Simulation summary

PBEsol gives HfGeSi2O8 [C2] a conduction-band effective mass of 0.62 m0.

PBEsol predicts that sodium indium sulfide (Na5InS4) [P2_1/m] (under biaxial strain of +1.5% in the (010) plane) has a conduction-band effective mass of 0.27 m0.

PBEsol+D3(BJ) gives Al5P3As2 [R3m] a conduction-band effective mass of 0.31 m0.

PBEsol gives ZrHfCaBaO6 [I-4] (under biaxial strain of +0.5% in the (100) plane) a conduction-band effective mass of 1.24 m0.

PBEsol gives CsSbP2O8 [P-3] (ε_[0001] = +0.8%, uniaxial) a conduction-band effective mass of 1.04 m0.

vdW-DF-cx gives alpha-PbO (+2.25% (001) biaxial strain, out-of-plane dimension fixed) a conduction-band effective mass of 0.34 m0.

PBE gives InBN2 [P3m1] a conduction-band effective mass of 0.12 m0.

PBEsol predicts that Al2In3P2As3 [R3m] has a conduction-band effective mass of 0.06 m0.

LAK predicts that lead aluminum zirconium oxide (PbAl2ZrO6) [I-42m] has a conduction-band effective mass of 0.99 m0.

vdW-DF-C09 predicts that cesium mercury selenide (Cs2HgSe) [Fm-3m] has a conduction-band effective mass of 0.27 m0.

PBE+D3(BJ) gives molybdenum tungsten sulfide (MoWS4) [C2/m] (under biaxial strain of -0.5% in the (100) plane) (remark: doubtful) a conduction-band effective mass of 0.55 m0.

PW91 gives K3SbTe4 [R3c] (ε_[11-20] = -0.8%, uniaxial) a conduction-band effective mass of 0.45 m0.